Calculated properties

r2SCAN+rVV10 predicts that C6H8Ag5N3O11S2 in C2/m has a field gradient Vzz (S) of -2.14 ×10²¹ V/m², a field gradient's asymmetry (S) of 0.71, a quadrupole coupling size (S) of 3.60 MHz and a highest NQR line (S) of 1.94 MHz.
HSE06 hybrid DFT gives CaBi2RuO8 in P2/m a calculated band gap of 0.20 eV.
r2SCAN meta-GGA predicts that SrRhPdSnSb in P4/nmm has a states at the Fermi level of 0.65 per eV per atom.
r2SCAN+U predicts that K2CoO3 in Cmcm has a quadrupole coupling size (Co) of 72.7 MHz and a highest NQR line (Co) of 15.5 MHz.
r2SCAN meta-GGA predicts that Sc2AgSn3 in C2/c has an interband ε2 (0.5 eV) of 66, an interband ε2 (0.75 eV) of 49, an interband ε2 (1 eV) of 46, an interband ε2 (1.25 eV) of 42, an interband ε2 (1.5 eV) of 37 and an interband ε2 (2 eV) of 26.
r2SCAN+U gives NaMn2Mo2O10H3 in C2/m a mean spins with what they induce (Mn) of 5 μB.
r2SCAN meta-GGA predicts that MgTa3Fe8 in P3m1 has an electrons per atom (filled shells, Ta 5d) of 4.1, a band centre from the Fermi level (filled shells, Ta 5d) of -2.62 eV, an electrons per atom (filled shells, Fe 3d) of 6.8 and a band centre from the Fermi level (filled shells, Fe 3d) of -2.57 eV.
r2SCAN meta-GGA gives InSn in P21/m a shear modulus of 17.1 GPa, a Young's modulus of 45.8 GPa, a Poisson ratio of 0.34, a density of 7.13 g/cm³, a hydrostatic bulk modulus of 47.0 GPa and a universal anisotropy index of 3.0.
r2SCAN+rVV10 predicts that SrIr4Bi12 in Im-3 has an electrons per atom (filled shells, Ir 5d) of 8.1, a band centre from the Fermi level (filled shells, Ir 5d) of -3.09 eV, an electrons per atom (filled shells, Bi 6s) of 1.8, a band centre from the Fermi level (filled shells, Bi 6s) of -11.46 eV, an electrons per atom (filled shells, Bi 6p) of 3.2 and a band centre from the Fermi level (filled shells, Bi 6p) of -3.41 eV.
r2SCAN meta-GGA gives Sr2NiPdP2 in P-6m2 a states at the Fermi level of 0.56 per eV per atom.
r2SCAN shifted to the HSE06 gap predicts that K3LuSb2O6 in P-3m1 has an onset of direct absorption at 1 per μm of 4.23 eV, a calculated onset above band gap of 0.52 eV, an onset of direct absorption at 10 per μm of 4.40 eV, a direct absorption at 589 nm of 0.00 per μm and an efficiency of an ideal solar cell 0.5 μm thick by direct absorption of 0.0 %.
r2SCAN meta-GGA gives Y7S8 in Fm-3m an interband ε2 (3 eV) of 0.48 and an interband ε2 (5 eV) of 3.4.
r2SCAN+U gives Na2MnRuO6 in P21/c a states at the Fermi level per eV per atom of its element (Mn 3d) of 0.15, a states at the Fermi level per eV per atom of its element (Ru 4d) of 1.16 and a states at the Fermi level per eV per atom of its element (O 2p) of 0.33.
r2SCAN meta-GGA gives Ag2Au2Ga3 in C2/m a width of hyperbolic range of 0.00 eV and a mean interband ε2 from 800 to 2500 nm of 50.
r2SCAN meta-GGA predicts that HfNbMo6 in Amm2 has an elastic constant (C11) of 352 GPa, an elastic constant (C12) of 150 GPa, an elastic constant (C13) of 204 GPa, an elastic constant (C22) of 401 GPa, an elastic constant (C23) of 144 GPa and an elastic constant (C33) of 351 GPa.
r2SCAN meta-GGA predicts that BaMn2Ga9 in P6/mmm has a mean Bader basin volume (Ba) of 27.5 Å³, a mean Bader basin volume (Mn) of 13.0 Å³ and a mean Bader basin volume (Ga) of 19.1 Å³.
r2SCAN+U gives BaCo(SeO4)2 in R-3 an effective density of valence states at 300 K of 7.5e+20 per cm³, a distance to the next valence band of its spin of 0.07 eV and a distance to the valence top of the other spin of 0.36 eV.
r2SCAN meta-GGA predicts that SrAuSn2 in Cmcm has a mean Bader basin volume (Sr) of 21.0 Å³, a mean Bader basin volume (Au) of 29.2 Å³ and a mean Bader basin volume (Sn) of 30.2 Å³.
r2SCAN+rVV10 predicts that C21H30AuF6Sb in R3 has a nearest neighbours (C–H) of 1.08 Å, a nearest neighbours (Sb–F) of 1.89 Å and a nearest neighbours (Au–C) of 2.26 Å.
r2SCAN meta-GGA gives Ta4Mn3Co in Pmmm a states at the Fermi level of 0.29 per eV per atom.
r2SCAN meta-GGA predicts that CaMgAg in C2/m has an electrons per atom (filled shells, Ag 4d) of 9.9 and a band centre from the Fermi level (filled shells, Ag 4d) of -5.25 eV.
r2SCAN+rVV10 predicts that RbAgAl2Cl8 in P-3 has a nearest neighbours (Al–Cl) of 2.14 Å, a nearest neighbours (Ag–Cl) of 2.73 Å and a nearest neighbours (Rb–Cl) of 3.63 Å.
r2SCAN meta-GGA gives AgCrTiS4 in P1 a nearest neighbours (Ti–S) of 2.32 Å, a nearest neighbours (Ag–S) of 2.38 Å and a nearest neighbours (Cr–S) of 2.39 Å.
r2SCAN+rVV10 predicts that C6H6O2S in P21/c has an elastic constant (C44) of 5.5 GPa, an elastic constant (C55) of 6.9 GPa, an elastic constant (C66) of 13.7 GPa, an elastic constant (C15) of -1.0 GPa, an elastic constant (C25) of -2.5 GPa and an elastic constant (C35) of 0.5 GPa.